Calculated properties

N12 gives PdCu5Ag3 in Imm2, No. 44 a formation energy per atom of 0.0 eV/atom. PBEsol predicts that ordered Hg0.25Cd0.75S in Amm2, No. 38 has a formation energy per atom of -0.5 eV/atom. r2SCAN predicts that La2Pt2Si3Ge in Amm2, No. 38 has a formation energy per atom of -1.1 eV/atom. HSE06 predicts that K2PdCd2Cl8 in C2/m has a formation energy per atom of -1.3 eV/atom. rev-vdW-DF2 predicts that SrAu2Ag2 in I4/mmm, No. 139 (remark: doubtful: it includes the strain energy of another functional's geometry) has a formation energy per atom of -0.4 eV/atom. MACE-MPA-0 (machine-learned potential) predicts that V2Mo2S4Te3Se in Pm, No. 6 (remark: doubtful: it includes the strain energy of another functional's geometry) has a formation energy per atom of -0.6 eV/atom. r2SCAN predicts that Ge3C5 in Cm, No. 8 has a formation energy per atom of 0.7 eV/atom. LDA gives HfZrCoSi2 in C2/m, No. 12 (remark: doubtful: it includes the strain energy of another functional's geometry) a formation energy per atom of -1.0 eV/atom. HSE06 predicts that La2GaAl2Si3 in Pm, No. 6 has a formation energy per atom of -0.5 eV/atom. SG4 predicts that BaTeS3 in Pnma, No. 62 (remark: doubtful: it includes the strain energy of another functional's geometry) has a formation energy per atom of -0.9 eV/atom. BEEF-vdW predicts that Nb4Pd8TlInGa2 in Fmmm, No. 69 (remark: doubtful: it includes the strain energy of another functional's geometry) has a formation energy per atom of -0.3 eV/atom. WC predicts that BaAu3Bi3 in P63/m, No. 176 (remark: doubtful: it includes the strain energy of another functional's geometry) has a formation energy per atom of -0.4 eV/atom. HSE06 predicts that ordered Sn0.6Si0.1Ge0.3 in Imm2, No. 44 has a formation energy per atom of 0.1 eV/atom. HSE06 gives SrFeO2Cl in C2/m, No. 12 (remark: not the ground state) a formation energy per atom of -2.3 eV/atom. GAM predicts that Au8In in C2/m, No. 12 (remark: doubtful: it includes the strain energy of another functional's geometry) has a formation energy per atom of 0.0 eV/atom. WC gives Ba2MgH6 in P-3m1, No. 164 (remark: doubtful: it includes the strain energy of another functional's geometry) a formation energy per atom of -0.6 eV/atom. r2SCAN predicts that TiGa2F8 in C2/m has a formation energy per atom of -3.0 eV/atom. PBEsol gives CoVS3 in P21/m, No. 11 a formation energy per atom of -0.8 eV/atom. BEEF-vdW predicts that Fe3Co4Pd3 in P3m1, No. 156 (remark: doubtful: it includes the strain energy of another functional's geometry) has a formation energy per atom of 0.1 eV/atom. SOGGA predicts that WMo2S4Te2 in Cm, No. 8 (remark: doubtful: it includes the strain energy of another functional's geometry) has a formation energy per atom of -0.7 eV/atom. SevenNet-l3i5 (machine-learned potential) predicts that TiCu2Al in Fm-3m, No. 225 has a formation energy per atom of -0.3 eV/atom. N12 gives Na4Lu4Se5S3 in Cm, No. 8 (remark: doubtful: it includes the strain energy of another functional's geometry) a formation energy per atom of -1.6 eV/atom. PET-OMAD-S (machine-learned potential) gives MgPdAu6 in I4/mmm, No. 139 a formation energy per atom of -0.3 eV/atom. r2SCAN-L gives CaAuZn3 in Cmcm, No. 63 (remark: doubtful: it includes the strain energy of another functional's geometry) a formation energy per atom of -0.4 eV/atom. HSE06 gives BaAlAsPO8 in P3m1, No. 156 a formation energy per atom of -2.2 eV/atom. PBEsol predicts that SrNiSn3 in I4mm, No. 107 has a formation energy per atom of -0.5 eV/atom. r2SCAN gives Pb3S2Se in P21/m, No. 11 a formation energy per atom of -0.7 eV/atom. PET-MAD-S 1.6 (machine-learned potential) predicts that MgCu2In2S5 in Cm, No. 8 has a formation energy per atom of -0.8 eV/atom. TM predicts that YScAuAg in P4mm, No. 99 (remark: doubtful: it includes the strain energy of another functional's geometry) has a formation energy per atom of -0.5 eV/atom. r2SCAN gives TaAg5Pt3 in Imm2 a formation energy per atom of -0.1 eV/atom. rVV10 predicts that ordered MoS1.5Te0.5 in Pmc21, No. 26 has a formation energy per atom of -0.8 eV/atom. WC predicts that Sc2Te3 in R-3, No. 148 has a formation energy per atom of -1.3 eV/atom.